Calculated properties

Fe3Pt [Pmmm]; r2SCAN; bare intraband plasma frequency ħω_p 6.19 eV; smallest principal value of unscreened ħω_p 5.66 eV; −Re(ε)/Im(ε) at a wavelength of 633 nm 0.16; solar absorptance of an opaque sample 35 %; visible light transmittance of a 10 nm film 21 %; width of the hyperbolic region 0.00 eV